DFT results

Crystal  Symmetry  Functional  Remark  Result
RaOs2O6  R3  r2SCAN  -  largest atomic magnetic moment 0.58 μ_B; μ_0M_s 0.00 T
U3N4S  R-3m  r2SCAN  -  largest atomic magnetic moment 1.19 μ_B; μ_0M_s 0.38 T; absolute DOS spin polarization at EF 100 %; energy by which FM order is favored over the best competing order 6 meV per magnetic atom
La2CuGaO6  R-3  r2SCAN  -  largest atomic magnetic moment 0.99 μ_B; μ_0M_s 0.00 T; energy by which FM order is favored over the best competing order -47 meV per magnetic atom
USnP2  P4/nmm  PBE  -  largest atomic magnetic moment 1.91 μ_B; μ_0M_s 0.30 T; absolute DOS spin polarization at EF 71 %; energy by which FM order is favored over the best competing order 47 meV per magnetic atom
Y3MnAu5  R-3  PBE  -  largest atomic magnetic moment 3.94 μ_B; μ_0M_s 0.00 T; absolute DOS spin polarization at EF 0.0 %; energy by which FM order is favored over the best competing order -3 meV per magnetic atom
Mn2RuRh  Fm-3m  r2SCAN  -  largest atomic magnetic moment 3.63 μ_B; μ_0M_s 0.00 T; absolute DOS spin polarization at EF 0.0 %; energy by which FM order is favored over the best competing order -13 meV per magnetic atom
YFeI  P-3m1  r2SCAN+rVV10  the magnetic order is undecided  largest atomic magnetic moment 1.82 μ_B; μ_0M_s 0.17 T; absolute DOS spin polarization at EF 64 %; energy by which FM order is favored over the best competing order 0.0 meV per magnetic atom
NaCrVF6  P-31c  PBE  -  largest atomic magnetic moment 2.71 μ_B; μ_0M_s 0.63 T; energy by which FM order is favored over the best competing order 20 meV per magnetic atom